First-principles data

formula & functional & result \\
\hline
cubic TiN(100)/cubic C(111) junction & r2SCAN+rVV10 & shortest distance across 2.23 Å \\
tetragonal Zr$_5$Te$_4$(110)/monoclinic Ba$_2$Bi$_2$O$_5$(100) junction & r2SCAN+rVV10 & shortest distance across 1.94 Å; interface dipole 1.04 eV \\
hexagonal Ti(10-11)/tetragonal PbTiO$_3$(100) junction & r2SCAN+rVV10 & shortest distance across 1.96 Å; interface dipole 0.483 eV \\
bcc Mo(110)/cubic CaF$_2$(110) junction, fit 2 & r2SCAN+rVV10 & shortest distance across 2.17 Å; interface dipole 2.15 eV \\
delafossite PtCoO$_2$(0001)/cubic ZnS(111)B junction, fit 2 & r2SCAN+rVV10 & shortest distance across 2.32 Å; interface dipole -0.294 eV \\
cubic HfC(100)/cubic ZnS(110) junction, fit 2 & r2SCAN+rVV10 & shortest distance across 1.84 Å; interface dipole -0.658 eV \\
hexagonal Ru(0001)/monoclinic CaGa$_4$O$_7$(100) junction & r2SCAN+rVV10 & shortest distance across 2.04 Å; interface dipole -0.430 eV \\
MAX-phase Ti$_2$GaN(0001)/hexagonal AlN(0001)B junction, fit 3 & r2SCAN+rVV10 & shortest distance across 2.30 Å; interface dipole 1.41 eV \\
hexagonal Mg(10-10)/hexagonal GaN(10-10) junction & r2SCAN+rVV10 & shortest distance across 2.01 Å; interface dipole -1.22 eV \\
I4/mcm Mo2B(001) on I-42d ZnGeAs2(100) & r2SCAN+rVV10 & shortest distance across 2.51 Å; interface dipole 0.873 eV \\
fcc Au(111)/rhombohedral CaPdF$_6$(01-12) junction & r2SCAN+rVV10 & shortest distance across 2.40 Å; interface dipole -1.44 eV \\
cubic TaC(100)/cubic SrSe(100) junction, fit 2 & r2SCAN+rVV10 & shortest distance across 2.83 Å; interface dipole 0.750 eV \\
trigonal TiTe$_2$(0001)/rhombohedral YOF(0001) junction & r2SCAN+rVV10 & shortest distance across 3.43 Å; interface dipole -0.214 eV \\
fcc Au(111)/rhombohedral B$_6$As(0001) junction & r2SCAN+rVV10 & shortest distance across 2.11 Å; interface dipole -0.0398 eV \\
tetragonal Cr$_5$B$_3$(112)/hexagonal Li$_3$As(10-10) junction, fit 2 & r2SCAN+rVV10 & shortest distance across 2.17 Å; interface dipole 1.66 eV \\
Pm-3n Nb3Pt(100) on Fm-3m CaO(100) & r2SCAN+rVV10 & shortest distance across 2.08 Å; interface dipole 2.99 eV \\